DFT results

Formula; Symmetry; System; Theory; Remark; Result
tetragonal AgK₄Cl₅; No. 79; (100) facet, 19.1 Å film; HSE06 hybrid DFT; -; theoretical Eg (direct) 4.771 eV
hexagonal RuMoGe; No. 187; -; MACE-MPA-0 (machine-learned potential); -; "elastic stiffness c44 45.67 GPa; polycrystalline Poisson's ratio ν (Hill average) 0.403; longitudinal wave velocity of the polycrystalline aggregate 6.182 km s⁻¹; isotropic aggregate VS 2.490 km s⁻¹; elastic-constant Debye temperature TD 342.5 K"
trigonal HfTiCrN₃; No. 156; (11-20) facet, 4.6 Å film; r2SCAN meta-GGA; not the ground state; theoretical energy gap 0.00 eV
BaZn2InSn; -; (100) film, about 9 Å thick (on the ordered crystal's own axes), with Tl for the outermost In; vdW-DF-C09; doubtful; electronic density of states near the Fermi level (within about 0.2 eV) 0.419 states/eV per atom
monoclinic ordered Zr₀.₅Ti₀.₅Se₂; No. 10; point defect Bi_Zr, 1 in 4; PET-OMat-S (machine-learned potential); doubtful: it includes the strain energy of another functional's geometry; substitution energy 3.85 eV
monoclinic InSbSTe₂; No. 6; -; HSE06+D3; -; atomic volume 28.8 Å^3/atom
CaRhSiN; P4/nmm; (100) surface, 5.8 Å film; HSE06 hybrid DFT; -; theoretical energy gap 0.00 eV
triclinic In₂Pd₈La; No. 2; (010) facet, 6.2 Å film; r2SCAN meta-GGA; -; surface energy per unit area 1.33 J/m²
tetragonal Ag₄ScY; No. 123; -; PET-OMAD-S (machine-learned potential); -; "elastic stiffness c44 47.29 GPa; polycrystalline Poisson's ratio ν (Hill average) 0.325"
Ga₆Ir₄Y; -; slab model of the (001) surface, about 9 Å thick (on the ordered crystal's own axes); DFT (PBEsol); -; electronic density of states near the Fermi level (within about 0.2 eV) 0.524 states/eV per atom
MoSi2-type Au2Al; I4/mmm; -; DFT (PBEsol); -; electronic density of states near the Fermi level (within about 0.4 eV) 0.234 states/eV per atom
BaIr; R-3m; -; r2SCAN meta-GGA; -; atomic volume 37.0 Å^3/atom
orthorhombic Cu₂SiSSe₂; No. 36; (100) facet, 5.7 Å film; DFT (PBEsol); -; conduction band minimum below the vacuum level 3.90 eV
monoclinic Hg₂Cd₂S₃Te; No. 6; point defect Ga_Hg (next to 3 S and 1 Te), 1 in 8; DFT (PBEsol); doubtful; substitution energy -0.19 eV
IrPt2Sn4; R-3m; (10-11) surface, 10.9 Å film; HSE06 hybrid DFT; -; theoretical energy gap 0.00 eV
rhombohedral Rh₃ScSi₇; No. 167; point defect As_Si (8-fold site), 1 in 28; DFT (PBEsol); -; electronic density of states near the Fermi level (within about 0.4 eV) 0.277 states/eV per atom
orthorhombic Ti₂Sc₂SiGe; No. 74; -; DFT (PBEsol); -; atomic volume 17.8 Å^3/atom
hexagonal In₃Au₁₃; No. 187; point defect Mg_In (site 1 of 2), 1 in 6; r2SCAN meta-GGA; doubtful; electronic density of states near the Fermi level (within about 0.4 eV) 0.274 states/eV per atom
tetragonal ZnRh₂Ge; No. 123; (110) facet, 8.5 Å film; DFT-LDA; doubtful: it includes the strain energy of another functional's geometry; surface energy per unit area 1.53 J/m²
monoclinic Ga₂Rh₃Mn; No. 10; -; DFT (PBEsol); -; atomic volume 13.4 Å^3/atom
hexagonal Sn₄Rh₆La; No. 187; point defect Pt_Rh (12-fold site), 1 in 18; DFT (PBEsol); -; electronic density of states near the Fermi level (within about 0.4 eV) 0.480 states/eV per atom
Ti3Ru; Immm; -; HSE06 hybrid DFT; doubtful: it includes the strain energy of another functional's geometry; ΔHf -0.49 eV atom⁻¹
rhombohedral VSe₂H; No. 160; 2D form, 3 layers; r²SCAN+D3(BJ); -; energy of cleavage 0.50 J/m²
rhombohedral RuSn₂HfBa₄O₁₂; No. 166; -; MACE-MPA-0 (machine-learned potential); -; ΔHf -2.51 eV atom⁻¹